Simulation summary

Task: estimate the r²SCAN+rVV10 result for a film of NbAs(001) [I4$_{1}$md] on SrY$_{2}$O$_{4}$(001) [Pnma].
Answer: shortest interatomic distance across the interface 2.28 Å and interface dipole 0.76 eV

Task: estimate the r²SCAN+rVV10 result for a film of CuS(0001) [P6$_{3}$/mmc] on AlInP$_{2}$(112) [P$\bar{4}$m2] [zincblende (110)].
Answer: shortest interatomic distance across the interface 2.17 Å and interface dipole 1.01 eV

Q: What does r²SCAN+rVV10 give for Pm-3m Ba3SnO(110) on P3221 SiO2(10-10)?
A: The shortest interatomic distance across the interface is 2.09 Å.

Q: What does r²SCAN+rVV10 give for a film of TaAs(001) [I4$_{1}$md] on SrCO$_{3}$(101) [Pnma]?
A: The shortest interatomic distance across the interface is 3.17 Å and the interface dipole is 0.22 eV.